[hybrid DFT (HSE06)] Al2SiO5 on GaN(0001), Al atom (bonded to 5 O at 1.75 to 1.96 Å; bonded to the added O; 2.8 Å into the amorphous Al2SiO5 from the interface at the Ga face (0001) of GaN) at a Ga dangling bond (backed by three N) with added OH (charge 0; 0.2 Å into the amorphous Al2SiO5 from the interface at the Ga face (0001) of GaN) in a stack (remark: one small model of the interface): IAO partial charge on Al in the ground state = 1.32 e
[hybrid DFT (HSE06)] (001)Si/Al2O3 structure, Al atom (bonded to 4 O at 1.71 to 1.86 Å; 4.5 Å from the defect's centre; 3.2 Å into the amorphous Al2O3 from the interface) at a Si dangling bond (backed by two Si and one O) (charge 0; spin moment 1 μB; 0.6 Å into the Si from the interface) in a stack (remark: one small model of the interface): IAO partial charge on Al in the ground state = 1.36 e